First-principles data

Crystal, Symmetry, System, Functional, Magnetic moment [μB/atom]
monoclinic vanadium(II) chloride, "C2/m, No. 12", -, r2SCAN+D3(BJ)-ATM, 0.0
LaMnSbO6, P312, -3% biaxial strain in the (10-10) plane, DFT-r2SCAN, 0.3